DFT results

With DFT-r2SCAN, we obtain for B20 PdGa a permittivity at 633 nm (ε1) of 5.9 and a permittivity at 633 nm (ε2) of 27.
With DFT-r2SCAN, we obtain for Sc$_2$Pt$_4$AlSn [Amm2] a permittivity at 633 nm (ε1) of 1.9 and a permittivity at 633 nm (ε2) of 22.
Calculations on Ti3Ir3Ge2Si [P-62m] with DFT-r2SCAN yield a permittivity at 633 nm (ε1) of 9.5 and a permittivity at 633 nm (ε2) of 24.
With DFT-r2SCAN, we obtain for CsCl-type LaAg [Pm-3m] a permittivity at 633 nm (ε1) of -2.6 and a permittivity at 633 nm (ε2) of 12.
Calculations on La$_4$N$_2$BrCl [P-6m2] with DFT-r2SCAN yield a permittivity at 633 nm (ε1) of -6.6 and a permittivity at 633 nm (ε2) of 7.5.
Calculations on Mg$_2$RhPt$_3$Si$_4$ [P-4m2] with DFT-r2SCAN yield a permittivity at 633 nm (ε1) of -5.2 and a permittivity at 633 nm (ε2) of 20.
Calculations on CaLaIn$_2$ [P4/mmm] with DFT-r2SCAN yield a permittivity at 633 nm (ε1) of -7.6 and a permittivity at 633 nm (ε2) of 24.
With DFT-r2SCAN, we obtain for LuB$_4$ [P4/mbm] a permittivity at 633 nm (ε1) of 0.62 and a permittivity at 633 nm (ε2) of 7.2.
With DFT-r2SCAN, we obtain for Ti$_6$CN$_5$ [C2/m] a permittivity at 633 nm (ε1) of -5.9 and a permittivity at 633 nm (ε2) of 2.9.
Calculations on ZnIn$_6$Sb$_2$ [P-62m] with r2SCAN+rVV10 yield a permittivity at 633 nm (ε1) of -32 and a permittivity at 633 nm (ε2) of 39.
With r2SCAN+rVV10, we obtain for TiH$_2$Te$_2$ [C2/m] a permittivity at 633 nm (ε1) of 4.5 and a permittivity at 633 nm (ε2) of 2.9.
Calculations on ScMg$_3$Rh$_3$ [Cmmm] with DFT-r2SCAN yield a permittivity at 633 nm (ε1) of -1.2 and a permittivity at 633 nm (ε2) of 17.
Calculations on Yb7Co4InGe12 [P4/m] with DFT-r2SCAN yield a permittivity at 633 nm (ε1) of 4.5 and a permittivity at 633 nm (ε2) of 15.
With DFT-r2SCAN, we obtain for BaRuZn$_3$ [Imma] a permittivity at 633 nm (ε1) of -3.6 and a permittivity at 633 nm (ε2) of 12.
Calculations on HfTa3Mn4 [P4/mmm] with DFT-r2SCAN yield a permittivity at 633 nm (ε1) of 20 and a permittivity at 633 nm (ε2) of 32.
With DFT-r2SCAN, we obtain for BaPtCu$_2$ [R3m] a permittivity at 633 nm (ε1) of -0.22 and a permittivity at 633 nm (ε2) of 11.